Calculated properties

crystal, system, theory, remark, result
N_O defect near the interface between amorphous Al₂O₃ and the amorphous InGaZnO₄ beneath it, "mixed Al/In coordination (2 Al, 2 In), 0.4 Å inside a-Al₂O₃ from interface 2", HSE06 hybrid DFT, one site in one model; this method missed its lab check, "isotropic N-14 hyperfine coupling constant of the atom with the largest spin density, charge state +2 26.9 MHz"
Al vacancy in the near-interface region of SiO₂ on polar-face Al₀.₂₅Ga₀.₇₅N, "interface 1 (SiO₂ against metal-polar (0001) Al₀.₂₅Ga₀.₇₅N), 5.8 Å into Al₀.₂₅Ga₀.₇₅N, bonded to 4 N", HSE06 hybrid DFT, one site in one model; the defect moves or rebonds away from this site; this method missed its lab check, "isotropic N-14 hyperfine coupling constant of the atom with the largest spin density, charge state +4 30.9 MHz"